* K3BAs2 (C2/c), Se on As's site: r2SCAN+rVV10 with HSE06 band edges (remark: further charges may be stable) no. of unpaired electrons for defect charge +1 0.00, no. of unpaired electrons for defect charge 0 1
* scheelite strontium tungstate, Sr antisite on the W site: r2SCAN with HSE06 band edges no. of unpaired electrons for defect charge 0 0.00, no. of unpaired electrons for defect charge -1 1, no. of unpaired electrons for defect charge -2 0.00, no. of unpaired electrons for defect charge -3 1, no. of unpaired electrons for defect charge -4 0.00
* tetragonal TbSF (No. 129), S antisite on the F site: r2SCAN with HSE06 band edges no. of unpaired electrons for defect charge +1 0.00, no. of unpaired electrons for defect charge 0 1, no. of unpaired electrons for defect charge -1 0.00
* scheelite lanthanum niobate, Mg substitutional on La: r2SCAN with HSE06 band edges no. of unpaired electrons for defect charge +2 1, no. of unpaired electrons for defect charge +1 0.00, no. of unpaired electrons for defect charge -1 0.00
* cubic ordered Ga0.875Al0.125P (No. 216), Al vacancy defect: r2SCAN with HSE06 band edges (remark: further charges may be stable) no. of unpaired electrons for defect charge +1 0.00, no. of unpaired electrons for defect charge -2 1, no. of unpaired electrons for defect charge -3 0.00
* rhombohedral cesium hexafluoroantimonate (CsSbF6) (No. 148), F vacancy defect: r2SCAN with HSE06 band edges no. of unpaired electrons for defect charge +1 0.00, no. of unpaired electrons for defect charge 0 1, no. of unpaired electrons for defect charge -1 0.00
* hexagonal yttrium scandate (YScO3) (No. 185), O interstitial: r2SCAN with HSE06 band edges no. of unpaired electrons for defect charge +1 1, no. of unpaired electrons for defect charge 0 0.00, no. of unpaired electrons for defect charge -2 0.00
* SrSnV2O8 (C2/c), interstitial H: r2SCAN with HSE06 band edges no. of unpaired electrons for defect charge +1 0.00, no. of unpaired electrons for defect charge 0 1
* Ba2P2TeO9 (P-1), Te on Ba's site, site 2i at 0.37 0.81 0.42: r2SCAN with HSE06 band edges no. of unpaired electrons for defect charge +2 0.00, no. of unpaired electrons for defect charge +1 1, no. of unpaired electrons for defect charge 0 0.00, no. of unpaired electrons for defect charge -1 1, no. of unpaired electrons for defect charge -2 0.00
* monoclinic Sr4Bi2O9 (No. 14), O interstitial: r2SCAN with HSE06 band edges (remark: further charges may be stable) no. of unpaired electrons for defect charge +1 1, no. of unpaired electrons for defect charge 0 0.00, no. of unpaired electrons for defect charge -2 0.00
* monoclinic CaZn3O4 (No. 8), O interstitial: r2SCAN with HSE06 band edges (remark: further charges may be stable) no. of unpaired electrons for defect charge +1 1, no. of unpaired electrons for defect charge 0 0.00, no. of unpaired electrons for defect charge -2 0.00
* monoclinic palladium selenite (PdSeO3) (No. 11), O vacancy defect, site 4f at 0.3 0.54 0.29: r2SCAN+rVV10 with HSE06 band edges no. of unpaired electrons for defect charge 0 0.00, no. of unpaired electrons for defect charge -1 1
* orthorhombic Ba3AlF9 (No. 62), Al interstitial: r2SCAN with HSE06 band edges (remark: further charges may be stable) no. of unpaired electrons for defect charge +3 0.00, no. of unpaired electrons for defect charge 0 1, no. of unpaired electrons for defect charge -1 2, no. of unpaired electrons for defect charge -2 1, no. of unpaired electrons for defect charge -3 0.00
* monoclinic Sr2Ge3O8 (No. 12), O interstitial: r2SCAN with HSE06 band edges no. of unpaired electrons for defect charge +2 0.00, no. of unpaired electrons for defect charge +1 1, no. of unpaired electrons for defect charge 0 0.00, no. of unpaired electrons for defect charge -2 0.00
* Na14Mg2Te9 (P-3), interstitial Mg: r2SCAN+rVV10 with HSE06 band edges (remark: further charges may be stable) no. of unpaired electrons for defect charge +2 0.00, no. of unpaired electrons for defect charge +1 1, no. of unpaired electrons for defect charge 0 0.00
* orthorhombic rubidium triiodide (RbI3) (No. 62), I vacancy defect, site 4c at 0.34 0.25 0.35: r2SCAN+rVV10 with HSE06 band edges (remark: From another starting structure this defect rearranged the whole cell, so a lower form exists, its energies are upper limits, and its levels may be wrong) no. of unpaired electrons for defect charge +1 0.00, no. of unpaired electrons for defect charge 0 1, no. of unpaired electrons for defect charge -1 0.00
* rhombohedral Bi2TeS2 (No. 160), Eu substitutional on Bi, site 3a at 0 0 0.21: r2SCAN+rVV10 with HSE06 band edges no. of unpaired electrons for defect charge 0 6, no. of unpaired electrons for defect charge -1 7
* AgCuGa2Se4 (I-4), Se vacancy: r2SCAN with HSE06 band edges no. of unpaired electrons for defect charge +2 0.00, no. of unpaired electrons for defect charge 0 0.00, no. of unpaired electrons for defect charge -1 1
* WMoS4 (P-3m1), interstitial H: r2SCAN+rVV10 with HSE06 band edges no. of unpaired electrons for defect charge +1 0.00, no. of unpaired electrons for defect charge 0 1, no. of unpaired electrons for defect charge -1 0.00
* rhombohedral NaBa3TaO6 (No. 167), O vacancy defect: r2SCAN with HSE06 band edges (remark: further charges may be stable) no. of unpaired electrons for defect charge +2 0.00, no. of unpaired electrons for defect charge +1 1, no. of unpaired electrons for defect charge 0 0.00
* yavapaiite-type BaHf(PO4)2, Nb substitutional on Hf: r2SCAN with HSE06 band edges no. of unpaired electrons for defect charge +1 0.00, no. of unpaired electrons for defect charge 0 1, no. of unpaired electrons for defect charge -1 2
* orthorhombic ordered GeSe0.5S0.5 (No. 26), N substitutional on S: r2SCAN+rVV10 with HSE06 band edges (remark: further charges may be stable) no. of unpaired electrons for defect charge 0 1, no. of unpaired electrons for defect charge -1 0.00
* monoclinic K4B10O15(OH)4 (No. 15), B interstitial: r2SCAN with HSE06 band edges (remark: further charges may be stable) no. of unpaired electrons for defect charge +3 0.00, no. of unpaired electrons for defect charge +2 1, no. of unpaired electrons for defect charge +1 0.00, no. of unpaired electrons for defect charge 0 1, no. of unpaired electrons for defect charge -1 0.00, no. of unpaired electrons for defect charge -3 0.00
* rhombohedral magnesium orthovanadate (Mg3V2O8) (No. 166), H interstitial defect: r2SCAN with HSE06 band edges no. of unpaired electrons for defect charge +1 0.00, no. of unpaired electrons for defect charge 0 1
* B4C (Cm), C vacancy, site 2a at 0.2 0 0.99: r2SCAN with HSE06 band edges no. of unpaired electrons for defect charge +2 0.00, no. of unpaired electrons for defect charge 0 0.00, no. of unpaired electrons for defect charge -1 1, no. of unpaired electrons for defect charge -2 0.00
* trigonal Mo3Se4S2 (No. 156), S vacancy defect, site 1b at 1/3 2/3 0.27: r2SCAN+rVV10 with HSE06 band edges no. of unpaired electrons for defect charge 0 0.00, no. of unpaired electrons for defect charge -1 1
* monoclinic Sr4BiI5 (No. 12), Sr vacancy defect, site 4i at 0.17 0 0.11: r2SCAN+rVV10 with HSE06 band edges (remark: further charges may be stable) no. of unpaired electrons for defect charge -1 1, no. of unpaired electrons for defect charge -2 0.00
* hexagonal La3CuSnSe7 (No. 173), Mg substitutional on La: r2SCAN+rVV10 with HSE06 band edges (remark: further charges may be stable) no. of unpaired electrons for defect charge 0 1, no. of unpaired electrons for defect charge -1 0.00
* tetragonal BaHfN2 (No. 129), Ba vacancy defect: r2SCAN with HSE06 band edges (remark: further charges may be stable) no. of unpaired electrons for defect charge -1 1, no. of unpaired electrons for defect charge -2 0.00
* 2H-WSe2 (P63/mmc), Ru on W's site: r2SCAN+rVV10 with HSE06 band edges no. of unpaired electrons for defect charge +2 0.00, no. of unpaired electrons for defect charge +1 1, no. of unpaired electrons for defect charge 0 0.00, no. of unpaired electrons for defect charge -1 1
* Sr2Zn2O2SeS (P3m1), Se vacancy: r2SCAN with HSE06 band edges no. of unpaired electrons for defect charge +2 0.00, no. of unpaired electrons for defect charge 0 0.00, no. of unpaired electrons for defect charge -1 1
* B1 magnesium selenide, Fe substitutional on Mg: r2SCAN with HSE06 band edges no. of unpaired electrons for defect charge +1 5, no. of unpaired electrons for defect charge 0 4, no. of unpaired electrons for defect charge -1 3